Calculated properties

O-covered Mo(110) (0.50 ML, threefold sites, 2×1), surface Mo atom (bonded to H, O and 10 Mo; 1.2 Å below the adsorbate-free surface's top heavy atom) beside reacted H2S (split into SH (on Mo) and H (on Mo)), θ = 0.89 nm⁻² by r²SCAN+rVV10 (remark: other products may be lower) -> interatomic distance between bonded Mo and H atoms 1.97 Å, interatomic distance between bonded Mo and O atoms 2.03 Å, shortest Mo–Mo bond length 2.60 Å, longest Mo-Mo bond distance 3.20 Å